First-principles data

When the reaction Si(SiH3)4(g) → Si(SiH3)3* + SiH3* (dissociative adsorption; the two halves go to facing atoms of two dimer rows) at whichever two nearby dimer atoms give the lowest path (bare Si and bare Si) on adsorbate-free Si(001)-(2×1) (A = 2.36 nm² per surface cell) is calculated with HSE06-D3(BJ)//r2SCAN+rVV10 (remark: not checked against measurements; other bonds change too), the E(product) − E(separated reactants) is -4.69 eV.